r²SCAN+rVV10 predicts that the band of the Si-O stretch of OH bonded to Si (mixed with the bend of OH bonded to Si; motion of the slab's own bonds; the lower in wavenumber of 2 such; 3 modes per cell) at the reacting site before the step O-H* + Hf(MeCp)2Me(OMe) → O-Hf(MeCp)2Me* + MeOH on α-cristobalite SiO2(101) with 4.9 single silanols per nm² (1.6 nm² cell) (remark: such values missed their lab check in r2SCAN+rVV10) has a harmonic wavenumber of the band's lowest mode of 890 cm-1, a harmonic wavenumber of the band's highest mode of 916 cm-1, a harmonic wavenumber (as seen by a field normal to the surface) of 913 cm-1 and a harmonic wavenumber (as seen by a field parallel to the surface) of 903 cm-1.